Task: estimate the r²SCAN+rVV10 result for CeBi₂O₄Se (P4/mmm, No. 123).
Answer: E_form -2.09 eV/atom

Task: estimate the r²SCAN+rVV10 result for LiEuCl₃ (Cmcm, No. 63).
Answer: E_form -2.54 eV/atom

Task: estimate the r²SCAN+rVV10 result for KOH·3H₂O (Cmm2, No. 35).
Answer: E_form -1.18 eV/atom

Q: What does DFT-r2SCAN give for ScPd₃Zn₂ (Cmmm, No. 65)?
A: The E_form is -0.72 eV/atom.

Q: What does DFT-PBE give for MnSiO₂(OH)₂ (P2₁, No. 4)?
A: The E_form is -1.71 eV/atom.

Q: What does DFT-r2SCAN give for Cu₂ZnO₂ (P4₁2₁2, No. 92)?
A: The E_form is -0.90 eV/atom.

Task: estimate the r²SCAN+rVV10 result for Cs3AlCl6 (C2/m).
Answer: E_form -2.14 eV/atom

Q: What does DFT-r2SCAN give for CrN₂ (P6₃/mmc, No. 194)?
A: The E_form is -0.34 eV/atom.

Task: estimate the DFT-r2SCAN result for ordered Zr₁.₅Ti₁.₅PS₂ (P3m1, No. 156).
Answer: E_form -1.56 eV/atom

Q: What does r²SCAN+D4 give for B4S6Cl4 (P1)?
A: The E_form is -0.61 eV/atom.

Task: estimate the DFT-r2SCAN result for LiMgRhCl₆ (P2/m, No. 10).
Answer: E_form -1.57 eV/atom

Task: estimate the r²SCAN+rVV10 result for HoScO₂Br₂ (Pmmn, No. 59).
Answer: E_form -3.19 eV/atom

Q: What does r²SCAN+U give for CoF₄ (I4/mmm, No. 139)?
A: The E_form is -1.66 eV/atom.

Task: estimate the DFT-r2SCAN result for L11 CoPt.
Answer: E_form -0.05 eV/atom
When CoPt (P4/mmm) is measured, the formation enthalpy is -26.8 kJ/mol (ordered).

Task: estimate the DFT-PBEsol result for SrMnSiTe4 (I-4).
Answer: E_form -0.47 eV/atom

Q: What does DFT-r2SCAN give for LiMnF₄ (P2/c, No. 13)?
A: The E_form is -2.97 eV/atom.